Calculated properties

When the Pu-Ru compound PuRu in Pm$\bar{3}$m is calculated with PBEsol (remark: doubtful; without LO-TO splitting), the highest optical phonon frequency at Γ is 123 cm^-1.